DFT results

single Cu atom adsorbed on Pt(111) by r2SCAN+rVV10 (remark: the program warned about an electronic state) => shortest distance to an Pt atom at the transition state of the lowest-barrier hop 2.40 angstrom, adatom height at the transition state of the easiest hop, relative to the clean surface's outermost atom 1.84 angstrom, QTAIM (Bader) charge at the saddle point of the lowest-barrier hop 0.39 e, Hirshfeld spin moment (absolute value) of the diffusing adatom at the top of the lowest hopping barrier 0.00 μB
single Pt atom adsorbed on a two-monolayer pseudomorphic Pt film on Ru(0001) by r2SCAN+rVV10 (remark: the added element's arrangement is assumed) => shortest adatom–Pt bond length at the global-minimum site 2.55 angstrom, vertical distance above the outermost atom of the clean surface, at the minimum-energy site 1.97 angstrom, Bader charge at the lowest-energy site 0.00 e, unsigned Hirshfeld spin moment of the adatom in its ground-state adsorption site 0.00 μB, ΔE_hcp-fcc 0.158 eV